Calculated properties

DFT (r2SCAN) predicts that the (100) face of CaCoSi<sub>2</sub> (space group Pbcm) (without spin polarization) has a work function of 3.67 eV.